AuCuNi in Cmcm, no. 63; r2SCAN; formation enthalpy 0.1 eV/atom
Ti10Si3Sb3 in P-62m, no. 189; r2SCAN; density of states at the Fermi level with spin-orbit coupling 0.76 per eV per atom
Fe2Rh in P4/mmm; r2SCAN; interband ε2 at 0.5 eV 41; interband ε2 at 0.75 eV 50; interband ε2 at 1 eV 38; interband ε2 at 1.25 eV 29; interband ε2 at 1.5 eV 24; interband ε2 at 2 eV 26
MnCu2O5 in C2/m, no. 12; r2SCAN; TN 158 K; T_MFA 279 K; Weiss constant θ -184 K; magnon bandwidth 237 meV; maximum magnon velocity 38 km s⁻¹; min. magnon speed 14 km s⁻¹